First-principles data

At the optPBE-vdW level, a (100)-oriented film of CaCuAl (about 14 Å thick (on the ordered crystal's own axes), with Pt for the outermost Cu) shows a vacuum work function of 4.15 eV.
According to r2SCAN+SOC, Te substituting for S (4-fold site) in Zr5S8 (space group R-3m) (1 in 32) (remark: doubtful: the cells may differ in a second way, such as a distortion that only some of them made, so their differences needn't come from the stated change) has an average DOS within approximately ±0.4 eV of the Fermi level of 0.387 states/eV per atom.
According to DFT (PBEsol), ZrAl₂Si (100) (space group I4/mmm, #139) (5.7 Å film) has an E_surf of 1.84 J/m².
At the HSE12 level, Mo substituting for Ti (8-fold site) in Ti5CuSb3 (space group P63/mcm) (1 in 20) shows an average DOS within approximately ±0.4 eV of the Fermi level of 0.394 states/eV per atom.
Measurements on Na (bcc, Im-3m) find a mean surface energy of 0.273 J/m² (polycrystal, ultrasonic measurement). According to DFT (PBEsol), Na (111) (space group Im3̄m, #229) (19.3 Å film) has an E_surf of 0.28 J/m².
According to DFT (r2SCAN), Fe2Rh8PtAuGa4 (space group I4/mmm) (remark: doubtful: it relaxed to a cell whose proportions differ from the given one's by over 8%) has an average DOS within approximately ±0.4 eV of the Fermi level of 0.508 states/eV per atom, a spin polarisation in the vicinity of the Fermi level of -23.91 %, a shear modulus (VRH average) of 63.06 GPa, a Young's modulus (Voigt–Reuss–Hill average) of 172.3 GPa, a highest Γ-point phonon frequency of the simulation cell of 260.3 cm⁻¹ and a max. atomic spin moment ms of 3.435 Bohr magnetons.
According to MACE-MPA-0 (machine-learned potential), Pb substituting for Ag in Ag (space group Fm-3m) (1 in 27) has a substitutional energy of 0.35 eV.
According to DFT (r2SCAN), NbMo₂Si₆ (space group C222, #21) has a cell length a of 4.684 Å, a b-axis lattice constant of 8.055 Å and a c of 6.535 Å.
According to DFT (r2SCAN), Ca₆SnSiO₂ (space group P4/mmm, #123) has a lowest photon energy hν with α ≥ 10 μm⁻¹ of 0.456 eV, a reflectance at 589 nm of 28.18 %, a refractive index at 589 nm of 2.999, an extinction coefficient at 589 nm of 0.844, a refractive index at 193 nm of 1.089 and an extinction coefficient at 193 nm of 1.627.
According to BEEF-vdW, Ni-site Pt (Pt_Ni) in NiZrGeAs (space group P4/nmm, #129) (1 in 8) (remark: doubtful) has a net spin magnetic moment per cell of 1.71 Bohr magnetons.
At the DFT-LDA level, S-site Cl (Cl_S) (site 2 of 2) in Y₄AgSeS₂ (space group P2/m, #10) (1 in 8) shows an average DOS within approximately ±0.4 eV of the Fermi level of 0.555 states/eV per atom.
According to hybrid DFT (HSE06), P substituting for S in Mg6SSe5 (space group C2/m) (1 in 4) has a calculated largest energy gap near the Fermi level of 2.372 eV and a calculated E_LUMO − E_HOMO of 0.000 eV.
According to hybrid DFT (HSE06), V₄SnC₂Se (112̄0) (space group P6̄m2, #187) (7.7 Å film) has a vacuum work function of 4.25 eV.
At the DFT (r2SCAN) level, a neutral vacancy on the Hf sublattice (V_Hf) in Hf₂MnIr (space group Fm3̄m, #225) (32-atom cell, from the pure elements) shows an E_form of 4.53 eV.
At the hybrid DFT (HSE06) level, Si-site Sn (Sn_Si) in AlSiCN (space group P3m1, #156) (1 in 18) shows a calculated largest energy gap near the Fermi level of 4.265 eV and a calculated E_LUMO − E_HOMO of 4.265 eV.
At the HSE06+D3(BJ) level, a 2D form of Hf₅SSe₉ (space group Cm, #8) (1 layer) shows a calculated band-gap energy of 1.38 eV.